First-principles data

Q: What does r²SCAN give for Pb₂SiGe₂ (Cm)?
A: The heat of formation is 0.24 eV atom⁻¹.

Task: estimate the r²SCAN result for In₄AlPN₄ (Imm2).
Answer: heat of formation -0.27 eV atom⁻¹

Q: What does r²SCAN give for Sr₃Ga₂SnSi (Imm2)?
A: The heat of formation is -0.64 eV atom⁻¹.

Q: What does LDA give for YAuInGa₄ (P4/mmm) (remark: doubtful: it includes the strain energy of another functional's geometry)?
A: The heat of formation is -0.37 eV atom⁻¹.

Q: What does AM05 give for ZrVB₄ (P6/mmm) (remark: doubtful: it includes the strain energy of another functional's geometry)?
A: The heat of formation is -0.95 eV atom⁻¹.

Q: What does r²SCAN give for Sc4TeSe5 (C2)?
A: The heat of formation is -1.84 eV atom⁻¹.

Q: What does HSE06 give for AgBa₂ReO₆ (Fm3̄m)?
A: The heat of formation is -1.94 eV atom⁻¹.

Q: What does r²SCAN give for Zr₂SnC MAX phase?
A: The heat of formation is -0.92 eV atom⁻¹.

Task: estimate the r2SCAN+SOC result for LaSc₂In₃Te₆ (Cm).
Answer: heat of formation -1.05 eV atom⁻¹

Task: estimate the r2SCAN+SOC result for NbWSiC₃ (P3m1).
Answer: heat of formation 0.16 eV atom⁻¹

Task: estimate the r2SCAN+D3(BJ)-ATM result for MoNb2TaC4 (Pmmm).
Answer: heat of formation -0.51 eV atom⁻¹

Task: estimate the LDA result for AuIn₂ (P4/nmm) (remark: doubtful: it includes the strain energy of another functional's geometry).
Answer: heat of formation -0.04 eV atom⁻¹
In the lab, AuIn2 (Fm-3m) shows a formation enthalpy of -0.26 eV/atom (298.15 K).